Computed values

crystal & space group & system & method & remark & result \\
\hline
SiCl$_{3}$I* ⟶ SiCl$_{3}$* + I* dissociation on the mixed Ru/Si-terminated (110) facet of RuSi (CsCl type) & - & - & rev-vdW-DF2 & not checked against measurements & reaction energy (each species adsorbed separately) -1.75 eV \\
the gas-phase dissociative electron attachment e⁻ + GeH2(CF3) → GeH2⁻ + CF3 & - & - & CCSD(T)//ωB97X-D3(BJ) & not checked against measurements & thermochemical threshold energy at 0 K 1.03 eV \\
magnesium oxide & Fm$\bar{3}$m & H interstitial, charge +1, C3v symmetry, atom: the defect's H, with 1 O and 3 Mg as neighbours & DFT-r2SCAN & - & single-atom (Einstein) wavenumber (stiffest axis, with all other atoms held) 3345 cm-1; single-atom (Einstein) wavenumber (middle axis, with all other atoms held) 1077 cm-1; single-atom (Einstein) wavenumber (softest axis, with all other atoms held) 1075 cm-1 \\
H$_{2}$S on H-precovered Ru(0001) at one monolayer, H in fcc hollows & - & not dissociated, surface concentration 0.99E14 cm-2 & RPA@PBEsol//r²SCAN+rVV10 & not checked against measurements & adsorption energy (negative if bound) -0.11 eV \\
amorphous HfO2 with 6.7 OH per nm² & - & reaction O-H* + O-Hf(C5H5)(NMe2)2* → (O)2Hf(C5H5)(NMe2)* + HNMe2 (later ligand exchange; following O-H* + HfCp(NMe2)3 → O-Hf(C5H5)(NMe2)2* + HNMe2; the grafted Hf is bonded to one O and one OH of the surface), 1.19 nm² cell & ωB97M-V//r²SCAN+rVV10 & not checked against measurements; one patch of a glass that a learned potential made & reaction energy (to the separated products) -0.49 eV; reaction energy (to the adsorbed products, before desorption) -0.22 eV \\
rutile TiO2 with 1 Al for Ti and 1 F for O in 8 formula units & - & lowest arrangement found, (110) film at -2% biaxial strain, space group Cm & DFT-PBEsol & not checked against measurements & lowest zone-center optical phonon (24-atom cell, no LO-TO splitting) 69 cm-1; highest zone-center optical phonon (24-atom cell, no LO-TO splitting) 847 cm-1 \\
hydroxylated monoclinic ZrO$_{2}$ ($\bar{1}$11) surface with a bridging OH density of 4.5 nm⁻² & - & reaction [C6H5N]H* + HfCl4 → [C6H5N]HfCl3* + HCl at a full inhibitor layer of aniline (bound by aniline + OH* → C6H6N* + H2O; 2.3 per nm²), less one molecule per cell,, 1.33 nm² surface unit cell, gas-phase pressure of 10 Pa & transition-state theory on ωB97M-V//r²SCAN+rVV10 & not checked against measurements; a higher saddle may lie on the way; from a constrained structure, not a true saddle; with estimated vibrations & log10 of the rate constant of the reaction from the adsorbed state in s⁻¹ (250 °C) -3.5 \\
CH$_{3}$CH$_{2}$CHC* → CH$_{3}$CHCHC* + H* on Al/Ir-terminated IrAl(110) & - & - & optB88-vdW//rev-vdW-DF2 & the same calculation in rev-vdW-DF2 missed its lab check & activation barrier from the adsorbed reactant 0.72 eV \\
isolated Cu adatom at an Mg-alloyed B-type step edge on Cu(111) (Mg in alternate edge sites) & - & - & DFT-PBEsol & the adatom is metastable, as it's lower once it enters or rearranges the surface; the added element's arrangement is assumed & energy at the step's foot relative to the terrace -0.599 eV \\
monoclinic HfO$_{2}$ of space group P21/c doped with Y at a 6.25% cation-site fraction and F at a 3.12% anion-site fraction & - & relaxed lattice parameters and positions (zero stress), one Hf$_{30}$Y$_{2}$O$_{62}$F$_{2}$ SQS, no configurational averaging & HSE06 on r²SCAN+rVV10 geometries & not checked against measurements & highest filled level relative to the polar Pca21 phase's (aligned at the anions) 0.03 eV; lowest empty level relative to the polar Pca21 phase's (aligned at the anions) -0.30 eV \\
a-Al$_{2}$O$_{3}$ (7.2 OH/nm²) & - & reaction O-H* + Mo(NtBu)2(NMe2)2 → O-Mo(NtBu)2(NMe2)* + HNMe2 (Mo(NtBu)2(NMe2)2 = bis(tert-butylimido)bis(dimethylamido)molybdenum) at a full inhibitor layer of (dimethylamino)trimethylsilane (bound by SiMe3(NMe2) + H* → SiC3H9* + C2H7N; 2.7 per nm²), 1.11 nm² surface unit cell, gas-phase pressure of 10 Pa & transition-state theory on HSE06-D3(BJ)//r²SCAN+rVV10 & not checked against measurements; crowded by its periodic images; one patch of a glass that a learned potential made; the slab has a lower form; with estimated vibrations & log10 of the rate constant of the reaction from the adsorbed state in s⁻¹ (250 °C) -19.8 \\
pristine CoSi$_{2}$(111) terminated by a complete Si–Co–Si triple layer & - & surface Si atom (bonded to 3 Co and 3 Si, and to Br of the adsorbate; level with the adsorbate-free surface's top heavy atom) beside reacted HBr (split into Br (on Co and Si) and H (on Co)), at a coverage of 0.91/nm² & r²SCAN+rVV10 & other products may be lower & shortest bond length Si-Co 2.22 Å; longest bond length Si-Co 2.31 Å; shortest bond length Si-Si 2.58 Å; longest bond length Si-Si 2.59 Å; bond length Si-Br (to the adsorbate) 2.35 Å \\
Si3N4 on the polar faces of GaN & - & Ga atom (bonded to 3 N at 1.90 to 1.93 Å; 1.9 Å from the defect's centre; 0.8 Å into the GaN from the interface at the Ga face (0001) of GaN) at an N vacancy (charge +1; 1.4 Å into the GaN from the interface at the Ga face (0001) of GaN) in a stack & HSE06 ΔSCF & atoms' shifts narrowly missed their lab check; one small model of the interface & core-level Ga 2p binding-energy shift (relative to the same atom without the defect) 0.69 eV \\
Nd impurity replacing Hf at the 180° DW on (010) in the polar o-phase (Pca2_1) of Hf$_{0.5}$Zr$_{0.5}$O$_{2}$ & - & Pbca-type DW (tetragonal-mode reversal, no polar-layer shift), alternating (001) cation planes, charge state -1, defect site (0, 0, 0) of the nonpolar parent, 53 Å² of DW per defect, DW migration with O crossing the cation plane & r²SCAN on r²SCAN+rVV10 geometries & not checked against measurements & barrier for the same area of wall without the defect 0.774 eV \\
tantalum disilicide & P6$_{2}$22 & Si self-interstitial & RPBE + transition-state theory with r²SCAN vibrations & the same calculation in r2SCAN missed its lab check on diffusion in compounds & log10 of the defect's own diffusion coefficient in cm²/s at 300 °C (along c) -5.6 \\
atomic F adsorbed on GaN(10-10), with one F on each top Ga and one H on each top N & - & surface coverage 1.01 /nm² & r²SCAN+rVV10 & the program warned about an electronic state; a self-trapped state could be lower; the gap nearly closes, so it's sensitive to the cell and method & net Bader charge on the adsorbate -0.75 e; vacuum level shift on adsorption 0.40 eV; magnitude of the adsorbate's Hirshfeld spin moment 0.00 μB \\